Calculated properties

Calculations on LiZrAu2 in Fm-3m (at 2 GPa) with RPBE yield a mean atomic volume of 18.2 Å³/atom.